## GaSi$_{3}$C$_{3}$N (space group Pm)
RPA@r2SCAN results
formation energy: -0.43 eV/atom

## Ta$_{3}$Nb$_{4}$CN$_{6}$ (space group P3m1)
PBEsol results
formation energy: -1.19 eV/atom

## HfTa2N (space group P4/nmm)
r2SCAN results
formation energy: -0.91 eV/atom

## Si$_{3}$C$_{2}$ (space group Imm2)
AM05 results
remark: doubtful: it includes the strain energy of another functional's geometry
formation energy: -0.02 eV/atom

## Au5Ga2SnPb (space group Cm)
vdW-DF-cx results
remark: doubtful: it includes the strain energy of another functional's geometry
formation energy: -0.14 eV/atom

## RaI$_{4}$ (space group P-1)
r2SCAN results
formation energy: -1.41 eV/atom

## Ti$_{4}$NbGe$_{3}$ (space group I4/mcm)
r2SCAN results
formation energy: -0.69 eV/atom

## Ti4Ga2Sn5Ge (space group Cm)
r2SCAN results
formation energy: -0.25 eV/atom

## Na$_{3}$Ca$_{2}$BiO$_{6}$ (space group Fddd)
HSE06 results
formation energy: -1.97 eV/atom

## NbRhPtCu (space group I-4m2)
vdW-DF3-opt1 results
remark: doubtful: it includes the strain energy of another functional's geometry
formation energy: -0.51 eV/atom

## Hf$_{2}$TaSn$_{2}$Se$_{10}$ (space group C2/m)
mBEEF results
remark: doubtful: it includes the strain energy of another functional's geometry
formation energy: -0.79 eV/atom

## Li3TaO4 (space group Pmn21)
HSE06 results
formation energy: -2.58 eV/atom